First-principles data

compound & space group & case & functional & remark & result \\
\hline
CsRb3K2As2 & P3m1 & -1% uniaxial strain along [0001] & DFT (PBEsol) & - & density of states within about 0.2 eV of the Fermi level 0.501 states/eV per atom; energy relative to the unstrained cell 0.298 meV/atom; uniaxial stress, positive in tension -0.242 GPa \\
Mg3La & Fm-3m & - & MS-B86bl & doubtful: the k-mesh, or the interpolation on it, may be too coarse & density of states within about 0.2 eV of the Fermi level 0.463 states/eV per atom; mean Fermi velocity 6.136 10⁵ m/s \\
TaSi2C3 & #156 & +1% uniaxial strain along [0001] & HSEsol & - & density of states within about 0.2 eV of the Fermi level 0.274 states/eV per atom; energy relative to the unstrained cell 1.525 meV/atom; uniaxial stress, positive in tension 4.202 GPa \\
Ta2Se3 & #11 & -2.4% biaxial strain in the (100) plane & r2SCAN+SOC & - & density of states within about 0.2 eV of the Fermi level 0.335 states/eV per atom \\
Si4C3Ge & #215 & -1.5% biaxial strain in the (001) plane & r2SCAN+D3(BJ) & doubtful: the k-mesh, or the interpolation on it, may be too coarse & density of states within about 0.2 eV of the Fermi level 0.116 states/eV per atom \\
PbTiZrS2 & #63 & - & PBEsol+SOC & - & density of states within about 0.2 eV of the Fermi level 0.713 states/eV per atom \\
Sc2AsTe & #194 & - & TM & - & density of states within about 0.2 eV of the Fermi level 0.511 states/eV per atom \\
1T-VTe2 & #164 & +6.75% shear strain between [1-100] and [11-20] & r2SCAN+D3(BJ) & - & density of states within about 0.2 eV of the Fermi level 0.483 states/eV per atom; mean Fermi velocity 3.304 10⁵ m/s; spin polarisation near the Fermi level 56.91 %; largest spin moment on one atom 1.630 μB; energy relative to the unstrained cell -7.504 meV/atom; shear stress 0.507 GPa \\